DFT results

compound  symmetry  case  method  remark  result  measured
Si2N2O  Cmc21  Bi on Si's site, in its lowest form at each charge  r2SCAN  a doubtful state; not checked against measurements  transition level above valence band (0/-1) 1.87 eV; pressure coefficient of the transition level's height above the valence band (0/-1) 34 meV/GPa; pressure coefficient of the transition level's depth below the conduction band (0/-1) 33 meV/GPa  -
sphalerite ZnTe  -  Cu_Zn, lowest formation energy configuration for each q  r2SCAN  not checked against measurements  transition level above valence band (0/-1) 0.17 eV; pressure coefficient of the transition level's height above the valence band (0/-1) -8 meV/GPa; pressure coefficient of the transition level's depth below the conduction band (0/-1) 109 meV/GPa  ZnTe (F-43m): defect level above the valence band = 148 meV, or 0.148 eV (for Cu, acceptor)
B3 AlSb  -  Li_Al  DD-RSH-CAM  spin-orbit coupling matters here, and is left out; may be too deep; a less sure level  transition level above valence band (-1/-2) 0.66 eV; transition level below conduction band (-1/-2) 1.13 eV  -
bixbyite In2O3  Ia-3, no. 206  (C_O–Ti_In) defect complex, lowest formation energy configuration for each q  r2SCAN  not checked against measurements  transition level above valence band (+2/+1) 1.67 eV; pressure coefficient of the transition level's height above the valence band (+2/+1) -20 meV/GPa; pressure coefficient of the transition level's depth below the conduction band (+2/+1) 54 meV/GPa  -
sphalerite (ZnS)  -  Ti_i  r²SCAN with HSE06 band edges  a lower state may be missing; less sure for a partly filled d or f shell; an unsure finite-size correction; the host's gap may be too narrow  transition level above valence band (+4/+3) 0.36 eV; transition level below conduction band (+4/+3) 3.02 eV; transition level above valence band (+3/+2) 0.65 eV; transition level below conduction band (+3/+2) 2.73 eV  -
Dy2O3  Ia-3  Co substitutional on Dy, on the 8a site with 6 O neighbours at a mean 2.28 Å  DD-RSH-CAM  less sure for a partly filled d or f shell; a charge may not be stable; the host's gap may be too wide; this method missed its lab check  transition level above valence band (+2/+1) 1.41 eV; transition level below conduction band (+2/+1) 5.32 eV; transition level above valence band (+1/0) 1.60 eV; transition level below conduction band (+1/0) 5.13 eV  -
diamond cubic Si  Fd-3m, no. 227  (Au_Si–B_Si) defect complex, spin-polarized, total moment 1 μB at charge state +1 and 2 μB at charge state 0  HISS  the spin is unsure; this method missed its lab check  transition level above valence band (+1/0) 0.32 eV; transition level below conduction band (+1/0) 1.10 eV  -
OH on Se's site in free-standing monolayer WSe2 (2H) under 2% biaxial compression  -  -  r²SCAN+rVV10  such values missed their lab check  transition level above valence band (+1/0) 1.14 eV; transition level below conduction band (+1/0) 0.63 eV; transition level relative to the vacuum level (+1/0) -4.13 eV; transition level above valence band (0/-1) 1.70 eV; transition level below conduction band (0/-1) 0.07 eV; transition level relative to the vacuum level (0/-1) -3.57 eV  -